Simulation summary

Task: estimate the DFT-HSE06 result for Zr5AlSn2 (C2/c).
Answer: mean density of states in a window of roughly ±0.4 eV centred on E_F 0.717 states/eV per atom

Q: What does DFT-r2SCAN give for a neutral La vacancy (V_La) in LaRh2Cu4 (I4/mmm) (supercell size: 28 atoms)?
A: The mean density of states in a window of roughly ±0.4 eV centred on E_F is 0.750 states/eV per atom.

Q: What does DFT-PBEsol give for Mg3CuO4 (Pm-3m)?
A: The mean density of states in a window of roughly ±0.4 eV centred on E_F is 0.168 states/eV per atom and the ΔH_mix relative to MgO (Fm-3m) and CuO (Fm-3m) is -23.01 meV/atom.

Task: estimate the DFT-PBEsol result for TaMo15Ga8C8 (P3m1).
Answer: mean density of states in a window of roughly ±0.4 eV centred on E_F 0.573 states/eV per atom

Q: What does r²SCAN+rVV10 give for an Au substitutional on Pt (Au_Pt) in TiTaPtAl3 (Amm2) (1 out of 6)?
A: The mean density of states in a window of roughly ±0.4 eV centred on E_F is 0.421 states/eV per atom.

Q: What does DFT-PBEsol give for a neutral As-on-Ga antisite (next to 1 N) in Ga3B5N4As4 (Cm) (32-atom cell) (remark: doubtful: this method may have relaxed the cell to another structure than the given one)?
A: The mean density of states in a window of roughly ±0.4 eV centred on E_F is 0.113 states/eV per atom.

Q: What does r²SCAN+SOC give for neutral Rh on the Mg site (Rh_Mg) in MgRh2Zn (P4/mmm) (supercell size: 32 atoms)?
A: The mean density of states in a window of roughly ±0.4 eV centred on E_F is 0.729 states/eV per atom.

Task: estimate the DFT-HSE06 result for a P substitutional on As (P_As) in CuGeAsS (R3m) (doped with 6.25% phosphorus).
Answer: mean density of states in a window of roughly ±0.4 eV centred on E_F 0.022 states/eV per atom